Computed values

Calculations on H2 adsorbed on a full inhibitor layer of bis(dimethylamino)dimethylsilane (bound by SiMe2(NMe2)2 + H* → SiC4H12N* + C2H7N; 0.7 per nm²) on methylated amorphous SiO2 as a model for SiOCH, with 2.8 Si–CH3 nm⁻² and 1.4 OH nm⁻² (1.45 nm² cell) with transition-state theory on rev-vdW-DF2//r²SCAN+rVV10 (remark: r2SCAN+rVV10 missed its lab check on layers' densities and losses; one patch of a glass that a learned potential made; the slab may have a lower form) yield a log10 k_des (k_des in s⁻¹) for desorption of the intact molecule at 150 °C of 12.9, a log10 k_des (k_des in s⁻¹) for desorption of the intact molecule at 250 °C of 12.8, a log10 k_des (k_des in s⁻¹) for desorption of the intact molecule at 350 °C of 12.7 and a log10 k_des (k_des in s⁻¹) for desorption of the intact molecule at 450 °C of 12.7.

With RPBE + Boltzmann transport, we obtain for SnAuCu [I4/mmm] (remark: the same calculation in r2SCAN missed its lab check) an electron-phonon resistivity at 673 K along [100] of 28.4 μΩ-cm, a ρph along the c axis at 673 K of 40.0 μΩ-cm and a ρph,avg at 673 K (average over directions) of 31.5 μΩ-cm.

Calculations on the gas-phase reaction HfCl3 → HfCl2 + Cl with PBE0-D3(BJ) yield a d_reactant(Hf-Cl), leaving ligand of 2.307 Å, a Σ(Wiberg-Mayer bond orders) to the leaving ligand of 1.06, a relaxed force constant of the breaking bond of 251 N/m, a total Bader charge of the departing ligand in the reactant complex of -0.65 e and a vertical bond dissociation energy, electronic energy only of 531 kJ/mol.

With r2SCAN, we obtain for an O atom (neighbours Ga at 1.78 Å (which has 4 O), Ga at 1.81 Å (4 O); 3.04 Å from the defect) at an O vacancy holding one H (charge -1; as H on metal; the missing O was bonded to 3 Ga; nearest metals Ga at 1.1 Å, Ga at 1.6 Å, Ga at 2.5 Å, Ga at 3.1 Å and Ga at 3.4 Å) in amorphous Ga2O3 (remark: such values missed their lab check; a learned potential made the glass; metals trap two of the electrons, and in HSE06 such forms are almost never as stable as charge +1; the sign means little, as η is near 1) a ¹⁷O NMR quadrupolar coupling parameter C_Q of 5.29 MHz and an asymmetry parameter of the nuclear quadrupole interaction of 0.94.

Calculations on gaseous GeF4(NH3) with PBE0-D3(BJ) yield a molecular dipole of 6.45 D, a HOMO energy level of -10.62 eV, a calculated frontier orbital energy gap of 9.32 eV, a zero-point vibrational energy (ZPVE) of 129.3 kJ/mol, a standard molar entropy at 298 K of 362 J/(mol K) and a harmonic ν̃ of the most intense IR band of 740 1/cm.

With optB88-vdW on rev-vdW-DF2 geometries, we obtain for an ordered monolayer of the sulfonic acid C12H26O3S (R-SO3H → RSO3* + ½ H2, R = dodecyl) on clean molybdenum (110) surface (4.77 molecules per nm², 1 per cell) (remark: not checked against measurements; noisy by about 0.05 eV) a work function of the bare surface of 4.85 eV.

Calculations on the (Al_Si–O_i) defect complex in diamond cubic Si (in its lowest form at each charge) with HSE06 yield a variation in defect formation energy with Fermi level at the top of the valence band, charge state +1, isotropic volume change of -1.5% of 80 meV, a variation in defect formation energy with Fermi level at the top of the valence band, charge state +1, isotropic volume change of +1.5% of -79 meV, a ΔEf at -2% biaxial strain in the (001) plane, lowest-energy defect orientation, q = +1, EF = E_VBM of -86 meV, a ΔEf at +2% biaxial strain in the (001) plane, lowest-energy defect orientation, q = +1, EF = E_VBM of -126 meV, a change in defect formation energy at -1% strain under uniaxial stress along [110] for charge state +1, most favorable orientation, Fermi level at the VBM of -78 meV and a change in defect formation energy at +1% strain under uniaxial stress along [110] for charge state +1, most favorable orientation, Fermi level at the VBM of -32 meV.

With PBE0-D3(BJ)/SMD//B3LYP-D4, we obtain for the Sn–O bond-breaking reaction of Sn(OH)3-OSn(OH)3 (SnO2 cluster model) in water with NH2OH as the O-nucleophile (3 further explicit waters, etchant at 1 mol/L, a path on which the metal first binds the new group) (remark: this method missed its lab check; the change with temperature is unreliable; the metal has fewer neighbors than in many solids, so may react far more easily than its film; the metal may hold too few waters; ωB97M-V's barriers on metals are below measured ones; forms with a further bridge, which can be much lower, were left out) a per-bond log10 TST rate (rate in s⁻¹) for 1 M etchant at T = 80 °C of 6.0.

With r2SCAN, we obtain for a Ga atom (bonded to 4 O and 1 H; to 4 O without the defect; 1.68 Å from the defect) at interstitial H (charge -1; as H on metal; nearest metals Zn at 1.6 Å, Ga at 1.7 Å, Zn at 3.0 Å, Zn at 3.2 Å and Ga at 3.3 Å) in amorphous InGaZnO4 (remark: not checked against measurements; a learned potential made the glass; usually not the lowest form at this charge; without the cell's charged background, about 0.2 eV higher per unit of positive charge; with the core hole its sign may differ) a Ga 1s binding energy shift in the initial-state approximation, relative to the Ga mean in the pristine film of -0.08 eV and an initial-state Ga 1s core-level shift (CLS) from the same atom's binding energy in the pristine structure of -0.11 eV.

Calculations on substitutional N on one Si site 3.1 Å below the Si-terminated PtSi(011) surface (axes b < a < c, N relaxes off the site) with BEEF-vdW on rescaled rev-vdW-DF2 geometries (remark: the same calculation in rev-vdW-DF2 missed its lab check on pure metals; a host atom moved far off its site; metastable, as the impurity lies lower away from the site) yield an energy change on replacing one silicon atom with nitrogen drawn from gaseous NH3 less 3/2 H2, the removed atom going to solid silicon of 3.16 eV.

Calculations on the etch step (*Ge)2(*GeH)GeH + H2O(g) → (*Ge)(*GeH)GeH(OH) + *GeH (H2O breaking the Ge-Ge back bond) on mono-H-terminated Ge(100)-(2×1) (one H bonded to each dimer atom) (1.28 nm² cell) with ωB97M-V//r²SCAN+rVV10 (remark: r2SCAN+rVV10 missed its lab check on barriers) yield an energy barrier from the adsorbed state of 1.87 eV, an apparent activation barrier relative to the separated reactants of 1.61 eV, an energy barrier for the back reaction of 0.87 eV and a max_(i<j) (Ej − Ei) along the reaction path of 1.87 eV.

With HSE06, we obtain for Pd_Mg in MgO [Fm-3m] (in its lowest form at each charge) (remark: not checked against measurements) a relaxation volume in charge state -1 with the Fermi level at the valence band maximum of 10.5 Å³ and a V_rel (q = -1, EF = CBM) of 0.1 Å³.

Calculations on the reaction of H3PO4 with Y(OH)F(H2O)–OY(OH)2(H2O) (model compound for Y2O3) that cleaves the Y–O linkage in aqueous solution (3 further explicit waters, etchant at 1 mol/L, a path on which the metal first binds the new group) with ωB97M-V/SMD//B3LYP-D4 (remark: this method missed its lab check; the vibrations don't confirm a saddle; the metal has fewer neighbors than in many solids, so may react far more easily than its film; the metal may hold too few waters; ωB97M-V's barriers on metals are below measured ones; forms with a further bridge, which can be much lower, were left out) yield a contribution of the gas-phase electronic energy to Δ‡G at T = 25 °C of 94.2 kJ/mol, a continuum solvation contribution to the Gibbs energy of activation at 25 °C of -57.8 kJ/mol, a zero-point vibrational energy (ZPVE) contribution to the Gibbs energy of activation at 25 °C of -4.7 kJ/mol, a ΔH_therm contribution to ΔG‡(25 °C) of 0.3 kJ/mol and a −TΔ‡S (25 °C) of -0.9 kJ/mol.

Calculations on the reaction O-H* + MoO2Cl2 → O-MoO2Cl* + HCl at a full inhibitor layer of pyrrole (bound by pyrrole + OH* → C4H4N* + H2O; 2.7 per nm²), less one molecule per cell, on a-Al2O3 (7.2 OH/nm²) (1.11 nm² cell, gas at 10 Pa) with transition-state theory on optB88-vdW//r²SCAN+rVV10 (remark: not checked against measurements; no saddle was found; one patch of a glass that a learned potential made; the products lie above the transition state; the slab has a lower form; with estimated vibrations) yield a log10 of the reactive sticking coefficient at 400 °C of -0.6.

Calculations on a t-Hf0.5Zr0.5O2 (001) slab in vacuum (P42/nmc, 6 cation layers) (indexed on a 3.6 × 3.6 × 5.2 Å cell, Hf and Zr in alternate planes, with 2 H2O taken up on each face per 26 Å² cell) with r²SCAN+rVV10 (remark: not checked against measurements; it may have no barrier to the lower form; sensitive to the arrangement of H; only metastable; the k-mesh can miss a band edge) yield an ionisation energy I (mean of top and bottom faces) of 6.52 eV, a mean electron affinity of the two faces of 1.79 eV and a calculated band gap (counting any surface states) of 4.73 eV.

Calculations on a pseudomorphic V overlayer on bare WC(0001)-W with r²SCAN+rVV10 yield a minimum principal heteroepitaxial strain from its own bcc (110) lattice (positive for tension) of -2.3 %, an ε_max, principal misfit strain referenced to the film's own bcc (110) (tensile positive) of 19.7 % and a pseudomorphic biaxial strain against an fcc (111) layer at unchanged atomic volume (positive if stretched) of 9.7 %.